[r2SCAN meta-GGA] Ca3Mg2In4 intermetallic (space group No. 12): principal EFG component Vzz at the Mg site = 2.20 ×10²¹ V/m², electric field gradient asymmetry η at the magnesium nucleus = 0.07, size of the Mg NMR quadrupolar coupling CQ = 10.6 MHz, highest nuclear quadrupole resonance frequency of magnesium = 3.17 MHz